Computed values

* baddeleyite-type TiO2 (space group P21/c): DFT-r2SCAN ΔH_f -3.3 eV/atom; vs lab value: TiO2 (TiO2 type): formation enthalpy = -945 kJ/mol, or -3.26 eV/atom
* CsS₂Ti (space group I4̄m2, #119): DFT-HSE06 theoretical min. direct gap 1.87 eV, density 3.56 g/cm3, energy relative to the most stable decomposition products 145 meV per atom
* H₂Mn₃O₄ (space group I2₁3, #199): r²SCAN+U energy gain of the lowest magnetic state found (collinear or noncollinear) over the trial's own order 8.3 meV per magnetic atom, energy gain of noncollinear order at fixed geometry 9.5 meV per magnetic atom, relative spin angle θ for the closest neighbors that are not collinear 120 °, noncollinear (NCL) energy gain ΔE vs. the lowest collinear (CL) state 8.3 meV per magnetic atom, energy gain of noncoplanar order over the lowest coplanar or collinear state 0.0 meV per magnetic atom, energy of the FM state above the lowest magnetic order (collinear or noncollinear) 87 meV per magnetic atom
* Cr₂Te₃ (space group P3̄1c, #163): DFT-r2SCAN modulus of rigidity 29 GPa, E 71 GPa